{"compound": "Cu7Ge2", "space_group": "C2/m", "method": "DFT-r2SCAN", "density [g/cm³]": 8.92, "energy above competing phases [meV/atom]": 23, "cohesive energy [eV/atom]": 3.86, "states at Fermi level [per eV per atom]": 0.27}
{"compound": "BeSnF4", "space_group": "R3", "method": "the RPA on parting layers (on PBEsol's orbitals, with r2SCAN+rVV10's spacing and relaxation)", "exfoliation energy by the RPA [meV/Å²]": 81.1}